[r2SCANh, of the electrons alone, at long wavelengths] monoclinic Na3Ca4N9F8 in C2/m: birefringence = 0.212, real part of the refractive index = 1.482
[r2SCAN, of the electrons alone, at long wavelengths] triclinic Be2Sr8GeSi5B4O28 in P1: birefringence = 0.021, real part of the refractive index = 1.698